Simulation summary

We ran SCAN0 on MgCdZnSe3 [P63mc] (at 3 GPa) and found that its theoretical Eg^dir is 3.170 eV and its 50th-percentile optical transition energy is 7.776 eV.

When rhombohedral gallium vanadium oxide (Ga3VO7) [R3m] is calculated with HSE06, the theoretical Eg^dir is 5.132 eV and the direction-averaged hole mass mh (harmonic mean) is 1.885 mₑ.

We ran SCAN on cubic PbCsCl3 [Pm-3m] ((001) in-plane biaxial strain of -1%) and found that its theoretical Eg^dir is 2.169 eV.

When tetragonal CdAt2 [I-42d] is calculated with HSE06, the theoretical Eg^dir is 2.539 eV, the direction-averaged hole mass mh (harmonic mean) is 0.627 mₑ, the Voigt–Reuss–Hill shear modulus is 3.15 GPa, the E_VRH is 7.75 GPa, the stiffness matrix element C11 is 7.50 GPa and the stiffness matrix element C12 is 1.21 GPa.